Calculated properties

cyclo[C(CH2CH3)CH2CH2CH2CH]* → cyclo[C(CH2CH3)CH2CH2CHCH]* + H* on Ru(10-15); RPBE//rev-vdW-DF2 (remark: not checked against measurements); ΔEr (each adsorbed species calculated separately): -0.41 eV
loss of one H atom from adsorbed HCOOH to the Mo(111) surface, leaving HCOO* and H*; r2SCAN+rVV10//rev-vdW-DF2 (remark: not checked against measurements); ΔEr (each adsorbed species calculated separately): -1.19 eV
cyclo[CH2CH2CHCHCH2CHCHCH]_ad + O_ad → cyclo[CH2CHCHCHCH2CHCHCH]_ad + OH_ad on the (111) surface of Rh; optB88-vdW//rev-vdW-DF2 (remark: not checked against measurements); ΔEr (each adsorbed species calculated separately): -0.09 eV
NH2-terminated α-cristobalite SiO2(101) (4.9 NH2/nm²), reaction N-H* + HfCl4 → N-HfCl3* + HCl, 1.63 nm² supercell; rev-vdW-DF2//r2SCAN+rVV10 (remark: not checked against measurements; the slab has a lower form; the surface is metastable, as it has a lower form); reaction energy to the adsorbed products, relative to the separated reactants: -0.36 eV; E(separated products) − E(separated reactants): -0.07 eV; desorption energy of the gaseous by-product: 0.28 eV
Si(110) surface with its remaining dangling bonds terminated by H, reaction SiH2(g) → SiH2* (addition to dangling bonds; the Si atom bridges the two sites) at two bonded surface atoms (bare Si and bare Si), 1.25 nm² surface cell; r2SCAN+rVV10 (remark: not checked against measurements; a structure isn't fully relaxed); reaction energy relative to the separated reactants: -3.54 eV
the reaction Mo(N(CH3)2)2(NH3)* → Mo(N(CH3)2)(NH3)* + N(CH3)2* on Mo/N-terminated β-Mo2N(001); r2SCAN+rVV10//rev-vdW-DF2 (remark: this method puts whole depositions too far uphill); ΔEr (each adsorbed species calculated separately): 0.86 eV